First-principles data

Ta-O bond-breaking step in wet etching of Ta<sub>2</sub>O<sub>5</sub> (modeled by the TaO(OH)<sub>2</sub>-OTaO(OH)<sub>2</sub> cluster) by liquid water, 6 extra explicit H2O, pure water, hydrolysis reaction; ωB97M-V/SMD//B3LYP-D4 (remark: this method missed its lab check; the metal has fewer neighbors than in many solids, so may react far more easily than its film; the metal may hold too few waters; ωB97M-V's barriers on metals are below measured ones; forms with a further bridge, which can be much lower, were left out); Δ‡G at 25 °C (greatest increase from the reactants or any preceding local minimum): 67.9 kJ mol⁻¹; log10 k (Eyring, per bond, k in s⁻¹, 25 °C, pure water): 0.9
aqueous cleavage of the Si-P bond of SiH2(OH)-PH2 (a cluster model of phosphorus-doped silicon) by HF2⁻ with NH4⁺, 3 extra explicit H2O, [preassociated etchant] = 1 M, associative mechanism; PBE0-D3(BJ)/SMD//B3LYP-D4 (remark: this method missed its lab check); Δ‡G at 25 °C (greatest increase from the reactants or any preceding local minimum): 53.6 kJ mol⁻¹; common logarithm of the transition-state theory (TST) rate per bond per second with 1 molar pre-associated etchant at 25 °C: 3.4
aqueous Si–N bond cleavage in Si(NHSiH<sub>3</sub>)<sub>2</sub>F-NHSiH<sub>3</sub> (Si3N4 cluster model) by H2O with the assistance of H<sub>2</sub>SO<sub>4</sub>, associative alternative to the most favorable pathway found, 1 M etchant as a preformed complex, 3 added explicit waters; ωB97M-V/SMD//B3LYP-D4 (remark: this method missed its lab check; rough, as a constrained structure stands in for a saddle; ωB97M-V's Si-N barriers are far below those from measured etch rates); Δ‡G at 25 °C (greatest increase from the reactants or any preceding local minimum): 40.3 kJ mol⁻¹
water-induced Si-C bond scission in the Si(OH)<sub>3</sub>-CH<sub>2</sub>SiH<sub>3</sub> cluster model of SiC or SiCO in aqueous solution, associative mechanism, in pure water, 6 extra water molecules treated explicitly; r2SCAN-D4/SMD//B3LYP-D4 (remark: this method missed its lab check); Δ‡G at 25 °C (greatest increase from the reactants or any preceding local minimum): 158.5 kJ mol⁻¹; log10 k (Eyring, per bond, k in s⁻¹, 25 °C, pure water): -15.0
Si–O bond cleavage in SiF<sub>3</sub>-OSn(OH)<sub>3</sub> (tin silicate cluster model) by H<sub>3</sub>PO<sub>4</sub> in aqueous solution, microsolvated by 3 extra waters, 1 mol/L etchant, associative route, not the most favorable path found; LC-ωPBE-D3(BJ)/SMD//B3LYP-D4 (remark: this method missed its lab check; the metal has fewer neighbors than in many solids, so may react far more easily than its film; the metal may hold too few waters; forms with a further bridge, which can be much lower, were left out); Δ‡G at 25 °C (greatest increase from the reactants or any preceding local minimum): 51.9 kJ mol⁻¹
wet-etch step in which F⁻(aq) cleaves the Si-Si bond of Si(OH)<sub>3</sub>-Si(SiH<sub>3</sub>)(GeH<sub>3</sub>)<sub>2</sub> (cluster model of SiGe), 3 additional explicit water molecules, 1 M etchant, associative mechanism; ωB97M-V/C-PCM//B3LYP-D4 (remark: this method missed its lab check); Δ‡G at 25 °C (greatest increase from the reactants or any preceding local minimum): 42.1 kJ mol⁻¹; base-10 logarithm of the per-bond Eyring rate in s⁻¹ at 25 °C and an etchant concentration of 1 mol L⁻¹: 5.4
the aqueous cleavage of the Ge-O bond of Ge(OH)3-OSiH3 (a cluster model of SiGe's oxide) by OH⁻, no further explicit waters, etchant at 1 mol/L, associative path; PBE0-D3(BJ)/SMD//B3LYP-D4 (remark: this method missed its lab check; with so few waters the barrier may be far off); Δ‡G at 25 °C (greatest increase from the reactants or any preceding local minimum): 44.7 kJ mol⁻¹; base-10 logarithm of the per-bond Eyring rate in s⁻¹ at 25 °C and an etchant concentration of 1 mol L⁻¹: 5.0
aqueous-phase reaction of F⁻ with SiH(SiH<sub>3</sub>)<sub>2</sub>-SiH<sub>3</sub> (Si cluster model) that breaks the Si-Si bond, 1 explicit waters beyond the reactants, c(etchant) = 1 mol/L, associative; PBE0-D3(BJ)/SMD//B3LYP-D4 (remark: this method missed its lab check; with so few waters the barrier may be far off); Δ‡G at 25 °C (greatest increase from the reactants or any preceding local minimum): 84.7 kJ mol⁻¹; base-10 logarithm of the per-bond Eyring rate in s⁻¹ at 25 °C and an etchant concentration of 1 mol L⁻¹: -2.0
Si–N bond scission in aqueous Si(NH<sub>2</sub>)<sub>3</sub>-NHBH<sub>2</sub>, a molecular model of SiBN, by H2O with the aid of H<sub>3</sub>PO<sub>4</sub>, microsolvated by 3 extra waters, 1 mol/L etchant, associative route, not the most favorable path found; ωB97M-V/C-PCM//B3LYP-D4 (remark: this method missed its lab check; ωB97M-V's Si-N barriers are far below those from measured etch rates); Δ‡G at 25 °C (greatest increase from the reactants or any preceding local minimum): 122.3 kJ mol⁻¹
aqueous cleavage of the Si-O bond of Si(CH3)2-O in the ring Si(CH3)2O(SiH2O)2 (a cluster model of a low-k organosilicate) by HF with H3O⁺, 3 extra explicit H2O, [preassociated etchant] = 1 M, direct route, no adduct; LC-ωPBE-D3(BJ)/SMD//B3LYP-D4 (remark: this method missed its lab check); Δ‡G at 25 °C (greatest increase from the reactants or any preceding local minimum): 87.6 kJ mol⁻¹; common logarithm of the transition-state theory (TST) rate per bond per second with 1 molar pre-associated etchant at 25 °C: -2.6
Si(OSiH<sub>3</sub>)(SiH<sub>3</sub>)<sub>2</sub>-H cluster (model of silicon's native oxide) with its Si-H bond oxidized by H<sub>2</sub>O<sub>2</sub> and HCl in aqueous solution, 3 additional explicit waters, 1 M preassociated etchant, alternative (not the lowest) path, one-step oxidation; r2SCAN-D4/SMD//B3LYP-D4 (remark: this method missed its lab check); Δ‡G at 25 °C (greatest increase from the reactants or any preceding local minimum): 75.9 kJ mol⁻¹
Si–B scission in SiF<sub>3</sub>–BH<sub>3</sub>⁻ by HF<sub>2</sub>⁻ in aqueous solution (cluster model for boron-doped Si), 3 additional explicit water molecules, 1 M etchant, associative mechanism; DLPNO-CCSD(T)/CBS//B3LYP-D4 plus ωB97M-V/SMD solvation (remark: this method missed its lab check; continuum solvation is poor at so high a charge); Δ‡G at 25 °C (greatest increase from the reactants or any preceding local minimum): 111.7 kJ mol⁻¹; base-10 logarithm of the per-bond Eyring rate in s⁻¹ at 25 °C and an etchant concentration of 1 mol L⁻¹: -6.8